First-principles data

BeTe in F-43m; r²SCAN; hole effective mass in the lightest direction: 0.41 m0; mh* along the heaviest direction: 0.41 m0; hole density-of-states effective mass: 1.39 m0; vertical energy spacing from the valence band edge to the next band below: 0.00 eV; minimum VB1–VB2 splitting over states near the VBM: 0.00 eV; depth of the highest opposite-spin valence state below the valence band maximum: 0.00 eV
Zn3AsI3 in Pmm2; r²SCAN+rVV10; hole effective mass in the lightest direction: 0.17 m0; mh* along the heaviest direction: 43.99 m0; hole density-of-states effective mass: 1.32 m0; vertical energy spacing from the valence band edge to the next band below: 0.69 eV; minimum VB1–VB2 splitting over states near the VBM: 0.31 eV; depth of the highest opposite-spin valence state below the valence band maximum: 0.00 eV
Tl2SrF4 in I4/mmm; r²SCAN; hole effective mass in the lightest direction: 0.89 m0; mh* along the heaviest direction: 3.40 m0; hole density-of-states effective mass: 5.66 m0; vertical energy spacing from the valence band edge to the next band below: 1.81 eV; minimum VB1–VB2 splitting over states near the VBM: 1.40 eV; depth of the highest opposite-spin valence state below the valence band maximum: 0.00 eV